TaSi3C4 (Amm2, No. 38), neutral point defect V_Ta, supercell size: 32 atoms, reference: pure elements; SOGGA (remark: doubtful: it includes the strain energy of another functional's geometry); E_f: 3.0 eV
BaAg4As2(001) (P4_2/mnm, No. 136), slab thickness = 8.6 Å; r2SCAN (remark: doubtful); E_vac − EF: 4.0 eV
Sc2Pd4ZnIn (R-3m), (10-10) surface, 5.2 Å film; PET-OMAD-S (machine-learned potential); E_surf: 1.4 J/m²
InGa5Al2N8 (Cm), C substituting for N (site 1 of 8), 1 in 16; r2SCAN; calculated maximum bandgap in the neighbourhood of the Fermi energy: 2.084 eV; calculated E_LUMO − E_HOMO: 0.000 eV
CoAsS(010) (Pca2_1, No. 29), slab thickness = 11.0 Å; r2SCAN; E_surf: 1.4 J/m²
Al5P2Sb3 (Imm2); PET-OMat-S (machine-learned potential); atomic volume: 26 Å³ per atom
Sr3MnN3 (P63/m), (0001) surface, 5.2 Å film; r2SCAN; DOS near EF (about ±0.2 eV): 0.470 states/eV per atom; DOS spin polarization near EF: 98.62 %; largest atomic spin magnetic moment: 0.552 μ_B
ZnIn5Te8 (C2), neutral Zn interstitial, 28-atom cell, from the pure elements; r2SCAN (remark: doubtful: a reported test of magnetic order or of stability may not show what is said of it); E_f: 0.5 eV